Computed values

Formula & Symmetry & System & Functional & Remark & Result \\
\hline
CH₂CCH₂ on the silicon-terminated IrSi(011) surface, Miller index referred to axes b < a < c & - & - & detailed balance with unit sticking on rev-vdW-DF2 & this method missed its lab check on binding energies & log10 of the desorption rate constant in s⁻¹ at 200 °C -1.0; log10 of the desorption rate constant in s⁻¹ at 300 °C 2.3; log10 of the desorption rate constant in s⁻¹ at 400 °C 4.6 \\
gas-phase reaction ZrCp2Cl2 → ZrCp2Cl + Cl & - & - & r2SCAN+rVV10//PBE0-D3(BJ) & not checked against measurements & ΔH_r(T = 298 K) 428.1 kJ mol⁻¹ \\
the fifth transition state in the aqueous cleavage of the Si-O bond of SiF3-OGe(OH)3 (a cluster model of SiGe's oxide) by HF & - & 3 further explicit waters, etchant at 1 mol/L, associative path; at this point: Si-O breaks & ωB97M-V/SMD//B3LYP-D4 & - & Wiberg bond index (WBI) for the Si-O bond to the departing group 0.09; partial charge on the central Si from IAO population analysis 2.03 e; IAO-derived partial atomic charge on the O being displaced -0.83 e \\
ZnInGaO₄ & R3m & Ta substitutional on Ga (Ta_Ga), ordered model, charge +2 & r2SCAN & - & Ta–O interatomic distance (3 closest O neighbours) 1.90 Å; force constant k of the Ta–O stretch (3 nearest O atoms) 20.5 eV/Å²; Ta–O distance (4th to 5th nearest O atoms) 1.98 Å; Ta–O stretching force constant for the 4th to 5th nearest O atoms 9.8 eV/Å² \\
Cu adatom at a close-packed step on Cu(100) with Ta at alternate step-edge sites & - & - & RPBE & the same calculation in r2SCAN+rVV10 missed its lab check on metal adatoms; the added element's arrangement is assumed & E_ads(step foot) relative to the gas-phase atom (negative = exothermic) -2.922 eV \\
dissociation of IrCl₄⁻ into IrCl₃⁻ and Cl in the gas phase & - & - & ωB97M-V//ωB97X-D3(BJ) & not checked against measurements; a ground state's spin is unsure & E_diss at 0 K 3.36 eV \\
wurtzite Al0.75Sc0.25N with Mg on 4.17% of the cation sites and Si on 4.17% of the cation sites & - & stress-free, one quasi-random Al32Sc12Si2Mg2N48 cell & r2SCAN & the same calculation in r2SCAN+rVV10 missed its lab check & electromechanical coupling coefficient k_t² 15.2 % \\
amorphous oxide with a metal composition of In:Ga:Zn = 1:3:6 & - & Zn atom (bonded to 4 O; 3.30 Å from the defect) at an O vacancy holding one H (charge -1; as H on metal; the missing O was bonded to 1 Ga and 3 Zn; nearest metals Ga at 1.8 Å, Zn at 1.9 Å, Zn at 2.2 Å, Zn at 2.6 Å and Zn at 3.3 Å) & r2SCAN & such values missed their lab check; a learned potential made the glass; metals trap two of the electrons, and in HSE06 such forms are almost never as stable as charge +1 & electric quadrupole interaction constant C_Q(⁶⁷Zn) 15.2 MHz; asymmetry parameter η of the electric field gradient tensor 0.79 \\
an NbOI2-type monolayer of NbOCl2 & - & at +2% biaxial strain, relaxed from a polar start & LDA & not checked against measurements & lattice constant along the metal-oxygen chain axis 3.898 Å; lattice constant along the halogen-bridged axis 6.722 Å; thickness measured from the bottom atomic plane to the top atomic plane 3.81 Å; metal dimerization (long minus short metal-metal distance across the halogen bridges) 0.829 Å; in-plane 2D polarization 165 pC/m; mean effective charge of a metal cation over its polar off-centre shift 9.8 e \\
AlN & - & N interstitial adjacent to a B substitutional on Al (Nᵢ–B_Al), charge -1, atom: B with 4 N at 1.47 to 1.70 Å, part of the defect & PBEsol ΔSCF on r2SCAN geometries & such values missed their lab check, which had only other elements & B 1s XPS chemical shift vs. B on the Al site (q = 0) -1.38 eV \\
gas-phase oxidative addition IrCp(CO) + H2O → IrHCp(OH)(CO) & - & - & CCSD(T)//ωB97X-D3(BJ) & the same calculation in ωB97M-V missed its lab check on activation energies; strong spin-orbit coupling is left out; its basis overbinds saddles with such heavy atoms, so the barrier is probably too low & ΔH‡(298 K) relative to separated reactants on the singlet surface -42.1 kJ mol⁻¹ \\
aqueous cleavage of the Si-O bond of Si(CH3)-O at a corner of the cage Si4O6, whose other corners bear H (a cluster model of a low-k organosilicate) by HF2⁻ & - & 3 further explicit waters, etchant at 1 mol/L, associative path & PBE0-D3(BJ)/SMD//B3LYP-D4 & this method missed its lab check & Gibbs free energy of the reactant complex relative to the separated reactants at 25 °C 31.6 kJ mol⁻¹; free energy of the Si–F bond-forming transition state TS1 relative to the isolated reactants at 25 °C 53.4 kJ mol⁻¹; free energy ΔG of the reaction intermediate referenced to infinitely separated reactants (adduct, 25 °C) 35.9 kJ mol⁻¹; ΔG_TS2 (Si-O breaking + 2 H transfers, T = 25 °C, relative to the free reactants) 41.5 kJ mol⁻¹; relative free energy of the product complex (PC) at 25 °C, with the sum of the isolated reactants set to zero -40.9 kJ mol⁻¹ \\
the gas-phase dissociative ionization e⁻ + MoO2HCl → MoO2Cl⁺ + H + 2 e⁻ & - & - & CCSD(T)//ωB97X-D3(BJ) & not checked against measurements; some of this molecule's thresholds have a large triples correction & minimum energy thermochemically required for the reaction at 0 K 12.27 eV \\
amorphous In-Ga-Zn oxide (In:Ga:Zn = 10:1:1) & - & O atom (bonded to 3 In and 1 Ga; 3.54 Å from the defect) at an O vacancy holding two H (charge +2; as one H on metal and a hydroxyl; the missing O was bonded to 4 In; nearest metals In at 2.1 Å, In at 2.2 Å, In at 2.3 Å, In at 2.3 Å and In at 3.4 Å) & HSE06 on r2SCAN geometries & such values missed their lab check; a learned potential made the glass & ¹⁷O C_Q 2.82 MHz \\
gaseous RuH2 & - & name: ruthenium dihydride & PBE0-D3(BJ)//ωB97X-D3(BJ) & not checked against measurements & ionisation energy (vertical) 8.32 eV; adiabatic IP (cation undergoes rearrangement) 7.45 eV; EA_v 0.48 eV; electron affinity E(optimized neutral) − E(optimized anion) 0.87 eV; vertical photodetachment energy of the anion 1.88 eV \\
the gas-phase dissociative ionization e⁻ + Zr(OMe)4(CO) → Zr(OMe)4⁺ + CO + 2 e⁻ & - & - & ωB97M-V//ωB97X-D3(BJ) & not checked against measurements & minimum energy thermochemically required for the reaction at 0 K 9.09 eV \\